Simulation summary

1. GaTa2Si in P63/mmc, No. 194: DFT-PBEsol E_form -0.06 eV atom⁻¹
2. Pt2ZnSi2 in P-3m1, at 8 GPa: DFT-HSE06 calculated energy band gap 0.00 eV